Calculated properties

With DFT (PBEsol), we obtain for O at a vacancy of Cu near Cu on Al's site in Cu2Al3 in P-3m1 (replacing one 1a Al atom) (remark: not checked against measurements) a relative formation energy versus the interstitial O–Al vacancy complex, vacancy on the 1an Al site of -1.00 eV.